Calculated properties

| crystal | symmetry | case | method | remark | volume per atom [A^3/atom] |
|---|---|---|---|---|---|
| Ga₂PtSrGe | I4mm | under 10 GPa | DFT-r2SCAN | - | 18.5 |
| ordered Hf₀.₅Zr₁.₅NiGeSi | Cm | - | DFT-PBEsol | - | 16.0 |
| Mn₂Ir₃Mo | C2/m | - | MACE-MPA-0 (machine-learned potential) | not the ground state | 14.0 |
| TiTa₂Si₂C₅ | P3m1 | P3m1 ordered phase, 40% dissimilar pairs | DFT-PBEsol | - | 12.3 |